First-principles data

K2SrGeCl6 (R3) was studied in r2SCAN+rVV10, where its occupation n_3p per K atom equals 6.0, its DOS-weighted average of E − E_VBM over occupied K 3p states equals -12.25 eV, its occupation n_4s per Ge atom equals 2.0, its DOS-weighted average of E − E_VBM over occupied Ge 4s states equals -5.37 eV, its occupation n_4p per Ge atom equals 1.4 and its occupation n_3p per Cl atom equals 5.7.